Calculated properties

crystal & space group & system & theory & calculated band gap [eV] \\
\hline
H2Ca2O3 & P-3m1 & - & ωB97X & 10.41 \\
RuMoNb6 & I4/mmm, tetragonal & under +1.2% shear between [110] and [001] & PBEsol & 0.00 \\
AlPtTa6 & Pm-3, cubic & - & PBEsol & 0.00 \\
Al5Ni2Hf & I4/mmm, tetragonal & (001)-plane biaxial strain: -3% & HSE12s & 0.00 \\